First-principles data

crystal  space group  case  functional  remark  result
amorphous phase of In-Ga-Zn-O with 2:3:1 cation stoichiometry  -  O atom (bonded to 1 In, 1 Ga and 1 Zn; 3.97 Å from the defect) at an O vacancy (charge 0; the missing O was bonded to 1 In and 2 Ga; nearest metals In at 1.3 Å, Ga at 1.8 Å, Ga at 2.4 Å, In at 3.3 Å and Zn at 3.5 Å)  r2SCAN meta-GGA  such values missed their lab check; a learned potential made the glass  C_Q (e²qQ/h) of ¹⁷O 5.07 MHz; asymmetry parameter η of the electric field gradient tensor 0.12
glassy Ga2O3  -  O atom (bonded to 3 Ga; 2.45 Å from the defect) (the higher in coupling of 2 such) at interstitial H (charge -1; as a hydroxyl; nearest metals Ga at 2.5 Å, Ga at 2.6 Å, Ga at 3.1 Å, Ga at 3.1 Å and Ga at 3.2 Å)  r2SCAN meta-GGA  such values missed their lab check; a learned potential made the glass; metals trap two of the electrons; includes a lasting rearrangement of the glass  C_Q (e²qQ/h) of ¹⁷O 6.84 MHz; asymmetry parameter η of the electric field gradient tensor 0.25
interstitial B at the Σ9 (221)[1-10] STGB in RuAl (CsCl type)  -  one segregated atom for every 0.80 nm² of boundary  DFT (PBEsol)  not checked against measurements; the fracture surfaces are metastable  Rice-Wang change in work of separation per solute atom, solute at its most stable site on either fracture surface (negative if embrittling) -0.41 eV
amorphous In-Zn mixed oxide with a molar In-to-Zn ratio of 5:1  -  O atom (bonded to 4 In; 3.14 Å from the defect) at an O vacancy holding two H (charge 0; as two H on metals; the missing O was bonded to 3 In; nearest metals In at 1.8 Å, In at 2.2 Å, In at 2.3 Å, In at 3.1 Å and In at 3.3 Å)  LAK on r2SCAN geometries  such values missed their lab check; a learned potential made the glass; includes a lasting rearrangement of the glass  C_Q (e²qQ/h) of ¹⁷O -2.27 MHz
amorphous In-Ga mixed oxide with a molar In-to-Ga ratio of 1:5  -  O atom (bonded to 3 Ga; 2.87 Å from the defect) at an O vacancy holding one H (charge -1; as H on metal; the missing O was bonded to 1 In and 2 Ga; nearest metals Ga at 1.8 Å, In at 2.1 Å, Ga at 2.1 Å, Ga at 3.4 Å and Ga at 3.6 Å)  r2SCAN meta-GGA  such values missed their lab check; a learned potential made the glass; metals trap two of the electrons, and in HSE06 such forms are almost never as stable as charge +1  C_Q (e²qQ/h) of ¹⁷O 5.59 MHz; asymmetry parameter η of the electric field gradient tensor 0.30
alpha-GaN  -  phosphorus-calcium pair (P(N)–Ca(Ga)), total magnetization (μB): 0 for q = +1, 1 for q = 0, metastable minimum for q = 0  HISS  a lower electronic state was found; the carrier changes its orbital on the way; one vibration describes it poorly; such barriers missed their lab check, and real ones can be far lower  Marcus barrier height for electron trapping at the defect with charge +1 0.01 eV; classical hole capture barrier at charge 0 from the configuration coordinate diagram 0.25 eV; ΔEb for h⁺ capture (Marcus), initial charge state 0 0.07 eV
reaction Al(CH3CH(CH2)CH3)3* → Al(CH3CH(CH2)CH3)2* + CH3CH(CH2)CH3* on Al/Sc-terminated Al3Sc(111) precovered with 10.3 Sc per nm²  -  A = 2.03 nm²  harmonic transition-state theory on optB88-vdW//rev-vdW-DF2  the same calculation in rev-vdW-DF2 missed its lab check on clean surfaces' barriers; the surface itself rearranges; no saddle was found on the path; may be too fast, as any rise to the separated fragments isn't counted  log₁₀ of the forward rate constant kf (s⁻¹) at 200 °C 11.1; log₁₀ of the forward rate constant kf (s⁻¹) at 300 °C 11.7; log₁₀ of the forward rate constant kf (s⁻¹) at 400 °C 12.1; log10 of the reactive sticking coefficient at 300 °C 0.0
silicon (111) terminated atop every surface silicon atom by hydrogen, with 5.2 hydrogen per nm² exchanged for chlorine  -  one impact of a neutral 50 eV Ar atom, θ = 0°, impact point 0.1 Å from the uppermost Si atom, impact parameter 0.10 Å to an H at +1.5 Å and 0.10 Å to an Si at 0 Å relative to the top, Ts = 0 K, at the instant of maximum projectile force  r2SCAN+rVV10 on r2SCAN geometries  not checked against measurements; one trajectory, not a mean  potential energy relative to the slab at rest and the projectile at infinity 12.50 eV
amorphous phase of In-Ga-Zn-O with 1:2:1 cation stoichiometry  -  In atom (with a share of the trapped electrons; neighbours O at 2.15, 2.17, 2.25 and 2.30 Å; nearest metal Ga at 2.76 Å; 2.13 Å from the defect) at an O vacancy with one H 3.9 Å away (charge -1; as H on metal; the missing O was bonded to 2 Ga and 1 Zn; the metals nearest to the vacant site are Ga at 1.3 Å, Ga at 2.1 Å, In at 2.1 Å, Ga at 3.3 Å and Ga at 3.4 Å)  r2SCAN meta-GGA  not checked against measurements; a learned potential made the glass; metals trap two of the electrons, and in HSE06 such forms are almost never as stable as charge +1; without the cell's charged background, about 0.2 eV higher per unit of positive charge; with the core hole its sign may differ  initial-state ΔBE(In 1s) vs. the In mean in the defect-free film 0.14 eV; initial-state indium 1s core-electron binding energy minus that of the same atom without the defect -0.19 eV
Pmc21 MgZnO2 doped with 2.6×10^21 cm^-3 Sb on Zn sites (12.5% substitution)  -  ordered alloy, charge-neutral dopants repeated periodically, cell at the pristine-host r2SCAN lattice, dopant site symmetry m (Cs), spin-orbit omitted  TASK on r2SCAN geometries  not checked against measurements; the host is distorted throughout the cell; another form is close in energy, and other methods may prefer it  computed band-centre energy of the second-lowest majority-spin gap-state band, referenced to the VBM 3.31 eV; computed lowest energy of the second-lowest majority-spin impurity band in the forbidden gap, measured from the valence-band maximum 3.09 eV; computed upper edge of the second-lowest majority-spin in-gap impurity band relative to the VBM 3.44 eV; filling of the second-lowest majority-spin dopant-induced band in the gap 100 %; share on Sb of the second-lowest majority-spin impurity band in the gap 52 %; contribution from atoms neighbouring the Sb impurity to the second-lowest-lying majority-spin defect band in the gap 31 %
amorphous SiO2 terminated with free OH groups at 1.4 per nm²  -  etch step (*O)3SiF + HF(g) + H2O(g) → (*O)2SiF2 + *OH + H2O(g) (HF breaking the Si-O back bond, with H2O as the proton's relay), at the Si atom initially bonded to one F (1.58 Å) and three O (1.63, 1.63, 1.65 Å), 1.65 Å bond cleaved, 1.45 nm² surface cell  r2SCAN+rVV10  one patch of a glass that a learned potential made; one site of one small amorphous model; other bonds change too; the surface is metastable, as it has a lower form  d(Si–F) of the new bond in the product 1.58 Å; d(O–H) of the new bond in the product 0.96 Å
second transition state in the aqueous cleavage of the Si-C bond of Si(OH)2F-CH2SiH3 (a cluster model of SiC or SiCO) by F⁻ with NH4⁺  -  3 further explicit waters, etchant at 1 mol/L, its parts already together, associative path; at this point: Si-C breaks and H transfer  B3LYP-D4/C-PCM  -  Si–C(leaving group) distance 2.766 Å; modulus of the imaginary frequency ωi 433 cm-1
clean Cu2O(111)  -  surface O atom (bonded to H and 3 Cu; donating an H bond to O, donating an H bond to S; 0.1 Å below the adsorbate-free surface's top heavy atom) beside reacted MeSO3H (split into CH3O3S (on Cu) and H (on O)), areal coverage of 0.81 per square nanometer  r2SCAN ΔSCF on r2SCAN+rVV10 geometries  its lab check passed, but had no case like this; another termination may be more stable; the surface is metastable, as it has a lower form; includes a rearrangement of the slab; other products may be lower  O 1s binding energy (referenced to the vacuum level of the adsorbate-free surface, calibrated to one measured line) 537.48 eV; ΔEB(O 1s) relative to the substrate line 1.75 eV; O 1s core-level shift excluding final-state screening, relative to the same line of the substrate 0.78 eV; final-state component of the O 1s CLS (referenced to the substrate line) 0.97 eV
an S vacancy with added Cl near the interface of amorphous Al2O3 on monolayer MoS2  -  1.5 Å into the monolayer MoS2 from interface 1  TASK  one site in one model; one charge is only metastable; a broken-symmetry spin state; the same calculation in HSE06 missed its lab check  Et − EV (-1/-2, ML MoS2) 2.18 eV
HfO2  Pca2_1  yttrium-tantalum pair (Y(Hf)–Ta(Hf)), charge +1, spin 1/2, about C1 symmetry, nucleus: Hf with 7 O at 2.03 to 2.28 Å, 4.53 Å from the atom with the most spin  PBEsol on HSE06 geometries  the electron may be partly the host's own; the isotropic part lacks core polarization  ¹⁷⁷Hf isotropic hyperfine parameter a_iso 0.71 MHz; ¹⁷⁷Hf anisotropic hyperfine parameter b (A∥ = a + 2b) 2.00 MHz
monoclinic ZrO2  -  scandium-niobium pair (Sc(Zr)–Nb(Zr)), charge +1, spin 1/2, about C1 symmetry, nucleus: Sc with 7 O at 2.12 to 2.31 Å, part of the defect, 2.2 Å from the atom with the most spin  PBEsol on HSE06 geometries  a lower, rearranged state exists  net unpaired spin inside the atomic Voronoi polyhedron -0.007 electrons
amorphous phase of In-Ga-Zn-O with 1:4:1 cation stoichiometry  -  O atom (bonded to 2 In and 1 Ga at 1.81 to 2.23 Å), quenched sample no. 3, free of defects  r2SCAN meta-GGA  such values missed their lab check; a learned potential made the glass  C_Q (e²qQ/h) of ¹⁷O 5.42 MHz; asymmetry parameter η of the electric field gradient tensor 0.53
TaB2  P6/mmm  fluorine hopping between interstitial positions, (001) in-plane, fastest direction overall, F2 gas at 1 bar, extrapolated from infinite dilution assuming no compound forms  r2SCAN + harmonic transition-state theory  not checked against measurements; the real crystal is probably full of vacancies, unlike this ideal one  log₁₀ of the permeability Φ (atoms m⁻¹ s⁻¹) at 100 °C -31.8; log₁₀ of the permeability Φ (atoms m⁻¹ s⁻¹) at 400 °C -9.8; log₁₀ of the permeability Φ (atoms m⁻¹ s⁻¹) at 800 °C 0.5
bilayer of BiTeBr (Br-Bi-Te from the bottom) on BiTeBr (Te-Bi-Br from the bottom) sliding from AbC AcB to AbC BaC stacking  -  stacking notation starts at the bottom, capitals mark anions  DFT-LDA  not checked against measurements  lattice constant (fixed at the monolayer value) 4.211 Å; Δ(V_vac,top − V_vac,bottom) 29.8 mV; switchable 2D sheet polarization (half the size of the change in dipole per area normal to the plane) 0.132 pC/m; energy barrier to lateral sliding of the layers 19.29 meV per unit cell; E_barrier/A for interlayer sliding 1.256 meV Å⁻²; maximum lateral force per unit area during interlayer sliding 271 MPa
In4AsP3  P-43m  potassium interstitial defect (K(i)), ordered alloy  DD-RSH-CAM + a hydrogenic model with r2SCAN's band mass  a lower state may be missing; this method missed its lab check  charge-state transition level (+/0) referenced to the VBM 1.18 eV; charge-state transition level (+/0) under the CBM 0.00 eV
transition state of the gas-phase ligand exchange TiHCpCl2 + SiH4 → TiH2CpCl + SiH3Cl  -  S = 0 pathway  ωB97X-D3(BJ)  -  modulus of the imaginary frequency ω‡ 208 cm-1; Ti–Si distance for the extra bond between the two reactants 3.04 Å; Mayer bond order of the additional Ti–Si bond between the two reactants 0.25; Σq_Hirshfeld (atoms of reactant 1) 0.05 e
polar orthorhombic (Pca21) Hf0.5Zr0.5O2 with Ge on 3.12% of the cation sites and Ti on 3.12% of the cation sites  -  stress-free, one quasi-random Hf15Zr15GeTiO64 cell  r2SCAN+rVV10  -  effective CN of Ti 5.7; mean bond length of titanium atoms 2.003 Å
rutile SnO2(110), hydroxylated with 4.7 terminal OH/nm² and 4.7 bridging OH/nm²  -  reaction O-H* + InEt3 → O-InEt2* + C2H6 (first ligand exchange), surface supercell of 1.29 nm²  r2SCAN+rVV10  charge probably enters the slab's conduction band, so it's sensitive to the k-mesh and method; other bonds change too; sensitive to the slab's thickness  zero-point vibrational contribution to the activation energy out of the adsorbed precursor state -0.11 eV
bare TiO2(110) in the rutile structure  -  ordered monolayer of the carboxylic acid C13H26O2 (R-COOH → RCOO* + H*, R = dodecyl, H* on a surface anion), coverage 3.49 molecules nm⁻², 2 per surface cell  optB88-vdW on rev-vdW-DF2 geometries  this kind of calculation missed its lab check; sensitive to the slab's thickness; such changes were mostly too negative  coating-induced vacuum level shift without band bending -1.28 eV
wet-chemical step in which aqueous OH⁻ breaks the Si-Cl bond on post-halogen-etch silicon (modeled as the cluster Si(SiH3)3-Cl)  -  6 extra explicit H2O, [etchant] = 1 M, direct route, no adduct  ωB97M-V/SMD//B3LYP-D4  this method missed its lab check; no saddle was found, so a constrained structure stands in for it  transition-state electronic energy relative to separated reactants, Si-O bond making, Si-Cl scission and H transfer -24.3 kJ mol⁻¹
nitrided SiO2 film on a 4H-SiC(11-20) substrate  -  O atom (bonded to 2 Si at 1.59 to 1.74 Å with an angle of 128°; 2.2 Å from the defect's centre; 4.0 Å into the amorphous SiO2 from the interface) at interstitial H (charge -1; 3.5 Å into the amorphous SiO2 from the interface) in a stack  HSE06 hybrid DFT  one small model of the interface  oxygen partial atomic charge (IAO scheme, ground state) -0.92 e
Zr_Se defect in a free-standing 2H-WSe2 monolayer  -  -  HSE06 hybrid DFT  not checked against measurements  formation energy in charge state 0, referenced to the hcp Zr and solid Se elemental phases 2.52 eV
the aqueous cleavage of the Ga-P bond of Ga(OH)2(H2O)-PH2 (a cluster model of GaP) by acid hydrolysis with H3O⁺  -  4 further explicit waters, etchant at 1 mol/L, hydrolysis  PBE0-D3(BJ)/SMD//B3LYP-D4  this method missed its lab check; includes the metal's uptake of water; the metal may hold too few waters  G_rel of the intermediate (bond retained, no new ligand but H₂O on the metal, T = 25 °C, isolated reactants as zero) -3.8 kJ mol⁻¹
amorphous In-Zn mixed oxide with a molar In-to-Zn ratio of 1:1  -  O atom (bonded to 2 In and 2 Zn; 3.68 Å from the defect) at an O vacancy (charge +2; the missing O was bonded to 1 In and 3 Zn; nearest metals In at 1.9 Å, Zn at 2.2 Å, Zn at 2.6 Å, Zn at 3.0 Å and Zn at 3.3 Å)  HSE06 on r2SCAN geometries  such values missed their lab check; a learned potential made the glass; includes a lasting rearrangement of the glass  C_Q (e²qQ/h) of ¹⁷O -1.61 MHz
Si2N2O  Cmc21  Ni on Si's site, charge +1, spin 5/2, about C1 symmetry, nucleus: Si with 1 O at 1.61 Å and 3 N at 1.71 to 1.74 Å, 3.09 Å from the atom with the most spin, mean of 2 alike  r2SCAN on HSE06 geometries  the isotropic part lacks core polarization  ²⁹Si isotropic hf coupling (Axx + Ayy + Azz)/3 5.08 MHz; ²⁹Si dipolar hyperfine coupling T (A∥ = a_iso + 2T) -0.28 MHz
elementary step Rh(CH2CHCH2)(CO)2* → Rh(CH2CHCH2)(CO)* + CO* on Rh(211) in the presence of 7.5 preadsorbed CO per nm²  -  A = 1.07 nm²  rev-vdW-DF2  this method missed its lab check on clean surfaces' barriers; it binds differently on the clean surface  ΔEa,app (covered − clean), with gas-phase reference states 2.01 eV
near-surface outward diffusion of atomic P in the Si-terminated IrSi(011) slab  -  b < a < c setting, P coverage 1.3 nm⁻², lowest-energy site ≤ 2.15 Å deep → lowest-energy surface site  RPBE + harmonic transition-state theory on rescaled rev-vdW-DF2 geometries and vibrations  not checked against measurements; a host atom moved far off its site; metastable, as a structure with a displaced host atom lies over 1 eV lower; a lower route may have been missed; the saddle leads to a state with a displaced host atom  common logarithm of the first-order rate constant (s⁻¹) at 200 °C 11.3; common logarithm of the first-order rate constant (s⁻¹) at 300 °C 11.6; common logarithm of the first-order rate constant (s⁻¹) at 400 °C 11.8